DFT results

Formula & System & Theory & Remark & Result \\
\hline
clean Si(001)-(2×1) with rebonded SB steps & reaction C2H2(g) → C2H2* (addition to dangling bonds; one C atom bonds to each site) at two neighbouring rebonded atoms at a step's foot (bare Si and bare Si), cell cross-section 4.73 nm² parallel to the surface & r2SCAN+rVV10 & not checked against measurements; a structure isn't fully relaxed; the steps were kept buckled, though a level form with spins is lower in some methods & product energy referenced to the separated reactants -3.31 eV \\
SiH3Cl adsorbed on Ni-terminated δ-Ni2Si(100) (axes b < a < c) precovered with 5.7 Cl per nm² & 1.05 nm² cell & rev-vdW-DF2 & the layer rearranges into a higher form than its reference, and a lower one may exist & nearest-neighbour Si_ads–Ni_surf distance 2.25 angstrom; nearest-neighbour H_ads–Ni_surf distance 1.55 angstrom; longest intra-adsorbate Si-H bond length 1.74 angstrom; intra-adsorbate Si–Cl bond length 2.06 angstrom \\